NbNiSi₂(100) slab (P4/nmm, tetragonal), 8.9 Å film by TM -> density of states within about 0.2 eV of the Fermi energy 0.849 states/eV per atom, spin polarisation near the Fermi level -0.38 %, maximum local spin moment 0.014 μ_B
BaPtGaSn₂ (I4mm, tetragonal), tin-site antimony (SbSn), 10% Sb by HSE -> density of states within about 0.4 eV of the Fermi energy 0.270 states/eV per atom
Sr2Rh4NiSb3 (P-4m2), neutral Sr vacancy, 30-atom cell by HSE (remark: doubtful) -> total magnetic moment per cell 3.322 μ_B
Pb₇S₂Se₂Te₃(110) slab (P-1, triclinic), 8.5 Å film by AM05 -> EA 3.67 eV
MoW₂Mn₆Si₃ (C2/m, monoclinic) by GGA-PBEsol -> formation enthalpy -0.32 eV per atom
Cu2AlTeSe2 (Cm), P substituting for Te, 1 in 6 by r²SCAN -> a 6.858 angstrom, b-axis length 11.82 angstrom, c-axis length 6.654 angstrom, average of the 4 shortest interatomic distances from the doping site 2.313 angstrom, volume change per atom -2.054 %
V₅RuSi₂ (P-4m2, tetragonal), silicon-site germanium (Ge_Si), 1 in 8 by HSE -> substitution energy 0.62 eV
Zn₄InPbSi₂As₈ (Amm2, orthorhombic) by DFT-LDA -> density of states within about 0.4 eV of the Fermi energy 0.309 states/eV per atom